First-principles data

compound & space group & case & functional & remark & result & measured \\
\hline
Hf2ZnMgN4 & C2, No. 5 & - & r²SCAN & - & onset of strong absorption (10 per μm) 3.898 eV; reflectance at 589 nm 19.02 %; refractive index at 589 nm 2.547; extinction coefficient at 589 nm 0.000; refractive index at 193 nm 2.612; extinction coefficient at 193 nm 1.867 & - \\
InScYN3 (100) & P4/nmm, No. 129 & 8.3 Å film & PBEsol & - & work function 3.75 eV & - \\
VTi2Hf2Se10 & C2/m, No. 12 & - & r2SCAN+D3(BJ) & - & lattice constant a 13.75 Å; lattice constant b 3.597 Å; lattice constant c 13.89 Å; density 6.251 g/cm³; mean distance to the nearest neighbour 2.568 Å; β of the conventional cell 90.72 ° & - \\
InGa3AlN5 & R3m & neutral In-on-Ga antisite (site 3 of 3), 40-atom cell, from the pure elements & r²SCAN & - & formation energy 1.51 eV & - \\
Zn4MgS3Te2 & R3m, No. 160 & - & PBEsol & doubtful: the gap is so narrow that the bands may be inverted & hole mass (harmonic mean over directions) 0.329 m_e & - \\
Sn2TaS4Se2 & - & Te_S center (next to 3 Sn) in a sheet, 1 in 12 & r²SCAN & - & substitution energy 0.69 eV & - \\
Fe2YGe2 (100) & I4/mmm, No. 139 & 7.9 Å film & PBEsol+DMFT & - & calculated band gap 0.00 eV & bulk Fe2YGe2 (ThCr2Si2 type, I4/mmm): band gap 0 eV (a metal, no gap) \\
TiSn2TaSe5S3 & Pm & - & r2SCAN+D3(BJ) & - & density of states within about 0.4 eV of the Fermi level 0.214 states/eV per atom; energy of mixing from TiSn2TaS8 and TiSn2TaSe8 in the P2/m structure -3.418 meV/atom & - \\
Ga2Zn2CaBa & P-3m1, No. 164 & Va_Zn⁰ center, 24-atom cell & r²SCAN & - & mean outward shift of the defect site's first shell of neighbours 0.194 Å; largest shift of a host atom 0.211 Å & - \\
ZnMg2O3 (010) & Cmmm, No. 65 & 6.4 Å film & PBEsol & - & calculated band gap 1.37 eV & - \\
SnLa6Sb & P4/mmm, No. 123 & Va_Sb⁰ center, 32-atom cell & r²SCAN & - & mean outward shift of the defect site's first shell of neighbours 0.101 Å; largest shift of a host atom 0.127 Å & - \\
Al5Ni & I4/mcm, No. 140 & Al_Ni⁰ center, 48-atom cell & HSE06 & - & density of states within about 0.4 eV of the Fermi level 0.240 states/eV per atom & - \\